When a (110)-oriented surface of TiW8 [I4/mmm] (film thickness 13.4 Å) is calculated with PET-OMAD-S (machine-learned potential), the γ_surf is 3.48 J/m^2.

We ran r2SCAN on a (11-20)-oriented surface of ordered LaTe0.75S0.25 [R-3m] (film thickness 6.5 Å) and found that its γ_surf is 0.78 J/m^2.

We ran PBEsol on the (010) surface of Pd3NiZn2 [Cmmm] (19.0 Å film) and found that its γ_surf is 1.67 J/m^2.

When the (010) surface of InGaAlP3 [Cc] (17.8 Å film) is calculated with PBEsol, the γ_surf is 0.89 J/m^2.

We ran r2SCAN on a (010)-oriented surface of TiSi3C4 [Cm] (film thickness 6.3 Å) and found that its γ_surf is 2.26 J/m^2.

When a (110)-oriented surface of ordered InSe0.5S0.5 [Pmn2_1] (film thickness 7.6 Å) is calculated with PBEsol+D3(BJ) (remark: doubtful: it includes the strain energy of another functional's geometry), the γ_surf is 0.75 J/m^2.

We ran HSE06 on a (110)-oriented surface of TiRuRhZn [F-43m] (film thickness 4.3 Å) (remark: doubtful: it includes the strain energy of another functional's geometry) and found that its γ_surf is 2.23 J/m^2.

When a (010)-oriented surface of CsPdBr3 [C2/m] (film thickness 16.1 Å) is calculated with HSE12+SOC (remark: doubtful: it includes the strain energy of another functional's geometry), the γ_surf is 0.04 J/m^2.

When the (001) surface of TiV3 [Cmcm] (8.4 Å film) is calculated with r2SCAN, the γ_surf is 2.29 J/m^2.

When a (11-20)-oriented surface of ordered Sn0.4Ge0.6Se0.2Te0.8 [R3m] (film thickness 4.3 Å) is calculated with r2SCAN+rVV10 (remark: doubtful: it includes the strain energy of another functional's geometry), the γ_surf is 0.32 J/m^2.

When the (001) surface of Ca2LaCu4Ga2 [C2/m] (16.1 Å film) is calculated with r2SCAN, the γ_surf is 0.84 J/m^2.

When the (110) surface of MoIr [P4/mmm] (3.9 Å film) is calculated with LDA (remark: doubtful: it includes the strain energy of another functional's geometry), the γ_surf is 3.43 J/m^2.